DFT results

titanium(II) chloride (Fmm2) (+0.5% biaxial strain in the (010) plane) was studied in r2SCAN+rVV10 (remark: doubtful), where its mh* (harmonic average over directions) equals 1.344 mₑ.
Within r²SCAN, Ir3AgCu2Al2 (Pmmm) is found to have a Debye characteristic temperature from elastic data of 358.4 K.
Within PBEsol+D3(BJ), GaAl4NP4 (Imm2) (+2% uniaxial strain along [001]) is found to have a mh* (harmonic average over directions) of 0.427 mₑ.
Within HSE06, HgAgSI (Pmma) (+2.4% biaxial strain in the (001) plane, other dimensions held) is found to have a computed bandgap of 2.29 eV.
AgNaI6 (P-1) was studied in PBEsol, where its computed smallest direct gap equals 0.423 eV.
ordered WTe1.75S0.25 (Pm) (+1.5% biaxial strain in the (001) plane) was studied in HSEsol, where its electronic density of states near the Fermi level (within about 0.4 eV) equals 0.165 states/eV per atom.
CuAuSb2O2Se2 (P-4m2) was studied in WC, where its electronic density of states near the Fermi level (within about 0.2 eV) equals 0.071 states/eV per atom.
ULi3O4 (Cmmm) was studied in PBEsol+U, where its net magnetic moment μ equals 0.12 μB/atom.